Calculated properties

Q: What does r2SCAN+rVV10 give for the reaction Si(OH)(OtBu)3 → C12H27O4Si* + H* (by C-H scission; Si(OH)(OtBu)3 = tris(tert-butoxy)(hydroxy)silane) on clean (111) facet of Cu (1.48 nm² cell)?
A: The transition-state Bader charge of the reacting Cu atom is 0.18 e, the transition-state Bader charge of the reacting C atom is -0.17 e and the transition-state Bader charge of the reacting H atom is -0.12 e.